formula & case & method & remark & segregation energy from a substitutional site in bulk Mo (negative if bound) [eV] \\
\hline
Al at the Σ13 (510)[001] symmetric tilt grain boundary in bcc Mo & solute replacing Mo at 1.3 Å from the GB plane, coverage of 1 atom per 0.76 nm² & DFT-r2SCAN & this method missed its lab check & -0.31 \\